Calculations on Ge$_{2}$Pt$_{2}$Y [P4/nmm, tetragonal] with SOGGA11 yield a volume of 18.8 A^3/atom.

Calculations on Ta3NbCo8Ga4 [Pm-3m] (spins alternating (001) planes) with DFT (PBEsol) yield a volume of 12.5 A^3/atom.

Calculations on C$_{6}$H$_{10}$S$_{6}$ [C2, monoclinic] (at 6 GPa) with r2SCAN+D3(BJ) yield a volume of 10.2 A^3/atom.

With PET-OMat-S (machine-learned potential), we obtain for Hg$_{5}$Te$_{7}$Zn$_{2}$ [R-3m, rhombohedral] a volume of 27.8 A^3/atom.

With DFT (PBEsol), we obtain for BaNiCl6 [R-3m] a volume of 23.2 A^3/atom.

With MS-PBEl, we obtain for Al$_{3}$InN$_{3}$P [Cm, monoclinic] a volume of 15.5 A^3/atom.

With HSE06 hybrid DFT, we obtain for GeLa$_{2}$SiZn$_{6}$ [Amm2, orthorhombic] a volume of 19.4 A^3/atom.

With MACE-MPA-0 (machine-learned potential), we obtain for MnCo2PtNi4 [P4/mmm] a volume of 11.9 A^3/atom.

With DFT (PBEsol), we obtain for CdO$_{6}$PbTe [P312, trigonal] a volume of 12.9 A^3/atom.

With MACE-MPA-0 (machine-learned potential), we obtain for Cd$_{3}$Mg$_{2}$SSe$_{4}$ [R3m, rhombohedral] a volume of 28.2 A^3/atom.

With mBEEF, we obtain for FeSi$_{2}$Ti$_{2}$ [C2/m, monoclinic] a volume of 13.7 A^3/atom.

With PET-OMAD-S (machine-learned potential), we obtain for AgCu$_{2}$In$_{5}$ [Cm, monoclinic] (-1.6% biaxial strain in the (001) plane) a volume of 20.0 A^3/atom.